First-principles data

1. ZnSe (space group F-43m), Cu interstitial at the Se-core 30° Shockley partial dislocation, Burgers vector 1/6⟨112⟩, line along ⟨110⟩, glide plane (111), lowest core structure found, one defect per 16.0 Å of line: r2SCAN shortest interatomic distance to Cu at the core in charge state +1 2.25 Å, Loewdin partial charge of the copper atom at the dislocation core, for overall defect charge +1 0.46 e, separation between the most favourable binding site and the centre of the dislocation core in charge state +1 1.5 Å, Voronoi excess volume, before segregation, of its most favourable core site at charge +1 0.5 %
2. SiC (space group P63mc), Si-site Cu at the C core of the vacancy-type Frank partial dislocation, 4H polytype, Burgers vector 1/4[0001], line along ⟨11-20⟩, fault plane (0001), lowest core structure found, one defect per 12.3 Å of line: r2SCAN d_min(Cu–X) in bulk, X = any neighboring atom, charge state -1 1.99 Å, Löwdin atomic charge on Cu in the bulk (q = -1) 1.12 e, Hirshfeld-projected atomic moment of copper in the bulk for defect charge -1 0.62 Bohr magnetons